Simulation summary

gas-phase adduct of Ti(OH)₃Br with H₂O preceding protonolysis to Ti(OH)₄ and HBr, multiplicity: singlet | ωB97X-D3(BJ) | H-Br distance (bond that the reaction forms): 2.67 Å | H-Br Mayer bond order (bond that the reaction forms): 0.04
post-reactive complex in the gas-phase reaction of TiH₂Br₂ with H₂ to give TiH₃Br and HBr, multiplicity: singlet | ωB97X-D3(BJ) | H-Br distance (bond that the reaction forms): 1.43 Å | H-Br Mayer bond order (bond that the reaction forms): 0.95
TS of the addition channel leading to Mo(OH)BrCl₄ in the gas-phase reaction of MoOCl₄ with HBr, singlet pathway | ωB97X-D3(BJ) | H-Br distance (breaking bond): 1.70 Å | H-Br Mayer bond order (breaking bond): 0.50 | Mo-Br distance (forming bond): 2.78 Å | Mo-Br Mayer bond order (forming bond): 0.67 | H-O distance (forming bond): 1.22 Å | H-O Mayer bond order (forming bond): 0.42
activated complex in the gas-phase protolytic reaction between BBr₃ and H₂O₂ that yields BBr₂OOH and HBr, singlet pathway | ωB97X-D3(BJ) | H-Br distance (forming bond): 1.64 Å | H-Br Mayer bond order (forming bond): 0.58